Formula & Case & Functional & Remark & Result \\
\hline
elementary step C$_2$H$_6$* + * → C$_2$H$_5$* + H* on NiAl(100) with Al termination & - & harmonic transition-state theory on RPBE//rev-vdW-DF2 & - & log10 k$_f$(200 °C) in s⁻¹ -0.1; log10 k$_f$(300 °C) in s⁻¹ 1.8; log10 k$_f$(400 °C) in s⁻¹ 3.1; lg(k$_{rev}$/s⁻¹) at 300 °C, site-normalised, unit coverages -0.3; log₁₀ of the surface reaction probability per collision from the gas phase at 300 °C -12.6 \\
surface step C$_2$H$_5$* + O* → CH$_3$CH* + OH* on the (100) face of rhodium & - & harmonic transition-state theory on rev-vdW-DF2 & this method missed its lab check on barriers & log10(k$_f$/s⁻¹) at 200 °C, per site at unit coverages 4.6; log10(k$_f$/s⁻¹) at 300 °C, per site at unit coverages 5.9; log10(k$_f$/s⁻¹) at 400 °C, per site at unit coverages 6.9; lg(k$_{rev}$/s⁻¹) at 300 °C, site-normalised, unit coverages 3.1 \\
reaction Ru(acac)2(CO)2* → Ru(acac)2(CO)* + CO* on Ru(10-15) precovered with 1.2 acac per nm² & 1.69 nm² cell, acac: acetylacetonate & harmonic transition-state theory on r2SCAN+rVV10//rev-vdW-DF2 & the same calculation in rev-vdW-DF2 missed its lab check on clean surfaces' barriers; may be too fast, as any rise to the separated fragments isn't counted & log10 k$_f$(200 °C) in s⁻¹ 6.7; log10 k$_f$(300 °C) in s⁻¹ 7.9; log10 k$_f$(400 °C) in s⁻¹ 8.8 \\
CHCCHC* dissociating to CCHCC* + H* on Al/Cu-terminated θ-CuAl$_2$(101) & - & harmonic transition-state theory on optB88-vdW//rev-vdW-DF2 & the same calculation in rev-vdW-DF2 missed its lab check on barriers & log10 k$_f$(200 °C) in s⁻¹ -2.6; log10 k$_f$(300 °C) in s⁻¹ 0.2; log10 k$_f$(400 °C) in s⁻¹ 2.1; lg(k$_{rev}$/s⁻¹) at 300 °C, site-normalised, unit coverages 3.2 \\